Calculated properties

PBEsol on r2SCAN+rVV10 geometries predicts that a free-standing (110) film of 8 cation layers cut from monoclinic (P21/c) Hf0.5Zr0.5O2 (Hf and Zr in alternate planes, at -1.5% biaxial strain, bare) (remark: not checked against measurements) has a surface energy per unit area (mean of both faces, relative to the equally strained crystal) of 1.5 J m⁻², an energy with respect to strain-free monoclinic bulk (P21/c) of 453.3 meV per cation, an E_rel of the parent bulk at equal strain (ref. unstrained bulk m-phase, P21/c) of 15.8 meV per cation and an absolute vacuum-level difference between the two surfaces of 0.05 eV.